DFT results

S at the N position (site 4 of 5) in monoclinic In3Ga3N5As (space group Cm, No. 8) (1 out of 15) was studied in DFT (PBEsol), where its substitution energy equals -1.04 eV.

Within DFT (PBEsol), Cu at the Ta position (7-fold site) in orthorhombic Ta3B4 (space group Immm, No. 71) (1 out of 15) is found to have a density of states within about 0.4 eV of the Fermi level of 0.221 states/eV per atom.

Within DFT-LDA, a neutral missing O atom (site 1 of 3) in triclinic Ti2N2O (space group P1, No. 1) (30-atom host supercell) is found to have a calculated widest gap near the Fermi level of 0.911 eV and a calculated gap between filled and empty levels of 0.082 eV.

orthorhombic Ru2PtNiSi4 (space group Amm2, No. 38) was studied in r2SCAN meta-GGA, where its lattice constant a equals 3.419 Å, its lattice constant b equals 6.018 Å, its lattice constant c equals 10.14 Å, its density equals 9.044 g/cm³, its mean distance to the nearest neighbour equals 2.389 Å and its mean distance from Ru to its 6 nearest neighbours equals 2.473 Å.

Within HISS, a (110)-oriented surface of tetragonal Mo4Cr (space group I4/m, No. 87) (thickness t = 9.7 Å) is found to have a work function of 3.95 eV.

monoclinic Cs2GeSeTe (space group P21/m, No. 11) was studied in SevenNet-0 (machine-learned potential), where its shear modulus (Hill average) equals 4.09 GPa, its Young's modulus (Hill average) equals 10.51 GPa, its Poisson's ratio (Hill average) equals 0.285, its longitudinal speed of sound in a polycrystal equals 1.859 km/s, its transverse speed of sound in a polycrystal equals 1.019 km/s and its elastic Debye temperature equals 94.40 K.

tetragonal Rb5AuO2Te (space group P4/mmm, No. 123) was studied in HSE06 hybrid DFT, where its median energy of the optical transitions equals 7.133 eV.

Within r²SCAN+rVV10, a (110)-oriented surface of cubic MnNiSn (space group F-43m, No. 216) (thickness t = 8.2 Å) (remark: doubtful) is found to have a spin polarisation near the Fermi level of 23.15 %.